First-principles data

| formula | method | remark | log10 of the forward rate constant in s⁻¹ (200 °C) | log10 of the forward rate constant in s⁻¹ (300 °C) | log10 of the forward rate constant in s⁻¹ (400 °C) | log10 of the backward rate constant in s⁻¹ (300 °C, per site at unit coverages) |
|---|---|---|---|---|---|---|
| CHCHC* → CHC* + CH* on Ir(100) | harmonic transition-state theory on r2SCAN+rVV10//rev-vdW-DF2 | the same calculation in rev-vdW-DF2 missed its lab check on barriers | 3.4 | 5.1 | 6.3 | -3.9 |